Relaxed structures from a DFT study of C2H2 adsorbed on Si-terminated NiSi2(111) precovered with 15.6 Si per nm²

They can include metastable forms and reference structures, such as a clean host or a free molecule. Learned potentials proposed many of the starting structures, and made any amorphous part.

A slab (C2H2Ni36Si90), relaxed in rev-vdW-DF2 with the first 54 atoms held:
130
Lattice="11.5344 0 0 -5.7672 9.9891 0 0 0 30" pbc="T T F"
Si 0 2.22 6
Si 3.845 2.22 6
Si 7.69 2.22 6
Si -1.922 5.55 6
Si 1.922 5.55 6
Si 5.767 5.55 6
Si -3.845 8.879 6
Si 0 8.879 6
Si 3.845 8.879 6
Ni 1.922 1.11 6.785
Ni 5.767 1.11 6.785
Ni 9.612 1.11 6.785
Ni 0 4.44 6.785
Ni 3.845 4.44 6.785
Ni 7.69 4.44 6.785
Ni -1.922 7.769 6.785
Ni 1.922 7.769 6.785
Ni 5.767 7.769 6.785
Si 0 0 7.57
Si 3.845 0 7.57
Si 7.69 0 7.57
Si -1.922 3.33 7.57
Si 1.922 3.33 7.57
Si 5.767 3.33 7.57
Si -3.845 6.659 7.57
Si 0 6.659 7.57
Si 3.845 6.659 7.57
Si 1.922 1.11 9.139
Si 5.767 1.11 9.139
Si 9.612 1.11 9.139
Si 0 4.44 9.139
Si 3.845 4.44 9.139
Si 7.69 4.44 9.139
Si -1.922 7.769 9.139
Si 1.922 7.769 9.139
Si 5.767 7.769 9.139
Ni 0 0 9.924
Ni 3.845 0 9.924
Ni 7.69 0 9.924
Ni -1.922 3.33 9.924
Ni 1.922 3.33 9.924
Ni 5.767 3.33 9.924
Ni -3.845 6.659 9.924
Ni 0 6.659 9.924
Ni 3.845 6.659 9.924
Si 0 2.22 10.709
Si 3.845 2.22 10.709
Si 7.69 2.22 10.709
Si -1.922 5.55 10.709
Si 1.922 5.55 10.709
Si 5.767 5.55 10.709
Si -3.845 8.879 10.709
Si 0 8.879 10.709
Si 3.845 8.879 10.709
Si -1.897 3.314 12.286
Si 1.949 3.299 12.26
Si 5.794 3.315 12.287
Si -3.82 6.645 12.286
Si 0.021 6.645 12.275
Si 3.874 6.64 12.281
Si -5.735 9.977 12.27
Si -1.908 9.984 12.261
Si 1.946 9.983 12.279
Ni 1.948 5.499 13.048
Ni -0.001 8.885 13.047
Ni 0.037 2.199 13.061
Ni 3.864 2.204 13.063
Ni 7.716 2.204 13.092
Ni -1.89 5.535 13.088
Ni 5.789 5.535 13.093
Ni -3.817 8.876 13.061
Ni 3.885 8.875 13.067
Si 1.934 7.748 13.714
Si 1.955 1.096 13.889
Si 5.781 1.105 13.871
Si 9.655 1.107 13.872
Si 0.025 4.405 13.876
Si 3.873 4.408 13.876
Si 7.72 4.426 13.892
Si -1.909 7.762 13.865
Si 5.812 7.763 13.864
Si 0.059 2.192 15.419
Si 3.885 2.197 15.419
Si -1.861 5.535 15.444
Si 1.959 5.485 15.395
Si -3.797 8.869 15.417
Si 0.008 8.874 15.391
Si 3.902 8.865 15.412
Si 7.737 2.185 15.457
Si 5.801 5.53 15.457
Ni 1.937 7.726 15.959
Ni 5.798 1.104 16.241
Ni 9.685 1.095 16.239
Ni 3.893 4.395 16.249
Ni -1.896 7.754 16.247
Ni 5.833 7.757 16.228
Ni 1.979 1.085 16.27
Ni 0.043 4.386 16.265
Ni 7.744 4.418 16.253
Si 3.797 6.687 16.815
Si 1.966 9.856 16.809
Si 0.112 6.671 16.856
Si -1.882 3.302 17.013
Si 1.978 3.311 17.018
Si 5.821 3.312 17.004
Si -3.801 6.634 17.003
Si -5.716 9.963 16.999
Si -1.861 9.966 17.011
Si -1.928 7.799 18.647
Si 1.971 1.126 18.678
Si 5.727 1.167 18.688
Si 9.746 1.179 18.675
Si 0.029 4.412 18.662
Si 3.881 4.373 18.692
Si 7.725 4.451 18.68
Si 5.902 7.825 18.665
Si 3.886 6.703 19.165
Si 1.988 9.987 19.15
Si -0.037 6.637 19.499
Si 0.083 0.03 19.673
Si 3.857 0.004 19.659
Si -1.867 3.349 19.676
Si 1.945 3.317 19.664
Si 5.807 3.343 19.673
Si -3.784 6.68 19.659
Si 1.98 7.799 19.978
C 0.105 6.721 21.41
C 1.258 7.383 21.673
H -0.568 6.332 22.186
H 1.632 7.597 22.681

A slab (C2H2Ni36Si90), relaxed in rev-vdW-DF2 with the first 54 atoms held:
130
Lattice="11.5344 0 0 -5.7672 9.9891 0 0 0 30" pbc="T T F"
Si 0 2.22 6
Si 3.845 2.22 6
Si 7.69 2.22 6
Si -1.922 5.55 6
Si 1.922 5.55 6
Si 5.767 5.55 6
Si -3.845 8.879 6
Si 0 8.879 6
Si 3.845 8.879 6
Ni 1.922 1.11 6.785
Ni 5.767 1.11 6.785
Ni 9.612 1.11 6.785
Ni 0 4.44 6.785
Ni 3.845 4.44 6.785
Ni 7.69 4.44 6.785
Ni -1.922 7.769 6.785
Ni 1.922 7.769 6.785
Ni 5.767 7.769 6.785
Si 0 0 7.57
Si 3.845 0 7.57
Si 7.69 0 7.57
Si -1.922 3.33 7.57
Si 1.922 3.33 7.57
Si 5.767 3.33 7.57
Si -3.845 6.659 7.57
Si 0 6.659 7.57
Si 3.845 6.659 7.57
Si 1.922 1.11 9.139
Si 5.767 1.11 9.139
Si 9.612 1.11 9.139
Si 0 4.44 9.139
Si 3.845 4.44 9.139
Si 7.69 4.44 9.139
Si -1.922 7.769 9.139
Si 1.922 7.769 9.139
Si 5.767 7.769 9.139
Ni 0 0 9.924
Ni 3.845 0 9.924
Ni 7.69 0 9.924
Ni -1.922 3.33 9.924
Ni 1.922 3.33 9.924
Ni 5.767 3.33 9.924
Ni -3.845 6.659 9.924
Ni 0 6.659 9.924
Ni 3.845 6.659 9.924
Si 0 2.22 10.709
Si 3.845 2.22 10.709
Si 7.69 2.22 10.709
Si -1.922 5.55 10.709
Si 1.922 5.55 10.709
Si 5.767 5.55 10.709
Si -3.845 8.879 10.709
Si 0 8.879 10.709
Si 3.845 8.879 10.709
Si -1.903 3.32 12.281
Si 1.948 3.282 12.276
Si 5.796 3.321 12.281
Si 0.02 6.64 12.278
Si 3.87 6.629 12.284
Si -3.816 6.655 12.286
Si -5.736 9.985 12.266
Si -1.897 9.988 12.263
Si 1.948 9.981 12.274
Ni 1.937 5.483 13.045
Ni 3.892 8.87 13.039
Ni 0.014 2.201 13.095
Ni 3.889 2.2 13.088
Ni 7.711 2.201 13.082
Ni -1.892 5.543 13.092
Ni 5.795 5.544 13.085
Ni -3.817 8.89 13.052
Ni 0.007 8.883 13.058
Si 1.946 7.74 13.677
Si 1.958 1.111 13.88
Si 5.799 1.097 13.909
Si 9.629 1.085 13.87
Si 0.015 4.413 13.897
Si 3.878 4.417 13.872
Si 7.715 4.426 13.88
Si -1.911 7.778 13.857
Si 5.815 7.772 13.855
Si 0.022 2.195 15.439
Si 7.713 2.192 15.435
Si 1.941 5.446 15.402
Si -1.874 5.579 15.447
Si 5.804 5.553 15.445
Si 3.885 8.841 15.388
Si -3.795 8.915 15.404
Si 0.056 8.872 15.413
Si 3.915 2.205 15.452
Ni 1.975 7.652 15.896
Ni 1.968 1.127 16.246
Ni 3.894 4.41 16.246
Ni -1.896 7.796 16.214
Ni 5.851 7.766 16.212
Ni 9.602 1.012 16.263
Ni 5.854 1.073 16.326
Ni 0.005 4.395 16.343
Ni 7.737 4.428 16.257
Si 9.629 3.264 16.841
Si 0.101 6.691 16.847
Si 3.842 6.693 16.861
Si 3.888 0.016 16.989
Si 1.971 3.346 17.029
Si 5.814 3.34 17.015
Si -3.782 6.673 16.981
Si 1.947 9.735 16.958
Si -5.706 9.981 16.96
Si 9.71 1.383 18.559
Si 5.847 8.047 18.642
Si 1.986 1.372 18.672
Si 5.812 1.441 18.722
Si 3.789 4.721 18.652
Si 7.668 4.701 18.665
Si -1.952 8.061 18.658
Si 0.017 4.664 18.795
Si 1.972 8.569 19.121
Si 0.118 7.048 19.214
Si 3.809 7.05 19.301
Si 0.061 0.293 19.59
Si 3.897 0.293 19.628
Si -1.956 3.557 19.588
Si 5.706 3.7 19.632
Si -3.818 6.941 19.641
Si 1.963 3.577 19.689
Si 7.836 0.83 19.881
C 9.035 2.962 21.31
C 8.267 1.847 21.419
H 9.287 3.537 22.211
H 7.906 1.54 22.409

A slab (Ni36Si90), relaxed in rev-vdW-DF2 with the first 54 atoms held:
126
Lattice="11.5344 0 0 -5.7672 9.9891 0 0 0 30" pbc="T T F"
Si 0 2.22 6
Si 3.845 2.22 6
Si 7.69 2.22 6
Si -1.922 5.55 6
Si 1.922 5.55 6
Si 5.767 5.55 6
Si -3.845 8.879 6
Si 0 8.879 6
Si 3.845 8.879 6
Ni 1.922 1.11 6.785
Ni 5.767 1.11 6.785
Ni 9.612 1.11 6.785
Ni 0 4.44 6.785
Ni 3.845 4.44 6.785
Ni 7.69 4.44 6.785
Ni -1.922 7.769 6.785
Ni 1.922 7.769 6.785
Ni 5.767 7.769 6.785
Si 0 0 7.57
Si 3.845 0 7.57
Si 7.69 0 7.57
Si -1.922 3.33 7.57
Si 1.922 3.33 7.57
Si 5.767 3.33 7.57
Si -3.845 6.659 7.57
Si 0 6.659 7.57
Si 3.845 6.659 7.57
Si 1.922 1.11 9.139
Si 5.767 1.11 9.139
Si 9.612 1.11 9.139
Si 0 4.44 9.139
Si 3.845 4.44 9.139
Si 7.69 4.44 9.139
Si -1.922 7.769 9.139
Si 1.922 7.769 9.139
Si 5.767 7.769 9.139
Ni 0 0 9.924
Ni 3.845 0 9.924
Ni 7.69 0 9.924
Ni -1.922 3.33 9.924
Ni 1.922 3.33 9.924
Ni 5.767 3.33 9.924
Ni -3.845 6.659 9.924
Ni 0 6.659 9.924
Ni 3.845 6.659 9.924
Si 0 2.22 10.709
Si 3.845 2.22 10.709
Si 7.69 2.22 10.709
Si -1.922 5.55 10.709
Si 1.922 5.55 10.709
Si 5.767 5.55 10.709
Si -3.845 8.879 10.709
Si 0 8.879 10.709
Si 3.845 8.879 10.709
Si -1.896 3.314 12.289
Si 1.949 3.295 12.264
Si 5.793 3.315 12.289
Si -3.819 6.644 12.289
Si 0.014 6.639 12.275
Si 3.879 6.639 12.277
Si -5.724 9.984 12.264
Si -1.912 9.983 12.263
Si 1.947 9.988 12.275
Ni 1.945 5.496 13.046
Ni -0.005 8.882 13.042
Ni 3.903 8.887 13.046
Ni 0.037 2.198 13.067
Ni 3.861 2.199 13.066
Ni 7.718 2.203 13.094
Ni -1.893 5.532 13.094
Ni 5.789 5.537 13.096
Ni -3.819 8.874 13.066
Si 1.947 7.756 13.643
Si 1.952 1.092 13.9
Si 5.78 1.105 13.865
Si 9.657 1.109 13.876
Si 0.023 4.401 13.876
Si 3.873 4.402 13.869
Si 7.716 4.424 13.894
Si -1.912 7.76 13.865
Si 5.813 7.762 13.869
Si 0.058 2.185 15.431
Si 3.879 2.186 15.429
Si 1.963 5.476 15.389
Si -3.8 8.865 15.429
Si 0.007 8.873 15.382
Si 3.928 8.878 15.388
Si 7.737 2.183 15.459
Si -1.869 5.524 15.459
Si 5.803 5.527 15.46
Ni 1.971 7.739 15.859
Ni 5.801 1.091 16.238
Ni 3.888 4.392 16.244
Ni -1.89 7.747 16.238
Ni 5.829 7.753 16.243
Ni 1.974 1.079 16.285
Ni 9.678 1.093 16.253
Ni 0.046 4.389 16.253
Ni 7.735 4.412 16.253
Si 0.154 6.691 16.773
Si 3.788 6.691 16.77
Si 1.97 9.837 16.772
Si -1.878 3.303 17.018
Si 1.97 3.312 17.033
Si 5.811 3.301 17.006
Si -3.799 6.633 17.006
Si -5.73 9.954 17.032
Si -1.86 9.952 17.026
Si 1.957 1.09 18.69
Si 5.769 1.104 18.689
Si 9.675 1.103 18.703
Si 0.037 4.387 18.704
Si 3.869 4.394 18.693
Si 7.72 4.421 18.68
Si -1.917 7.769 18.69
Si 5.819 7.77 18.692
Si 0.218 6.744 19.115
Si 3.686 6.751 19.113
Si 1.957 9.757 19.114
Si 5.793 3.306 19.634
Si -3.812 6.648 19.634
Si -1.906 9.979 19.65
Si -1.884 3.305 19.66
Si 1.96 3.281 19.662
Si -5.706 9.98 19.661
Si 1.951 7.752 20.452
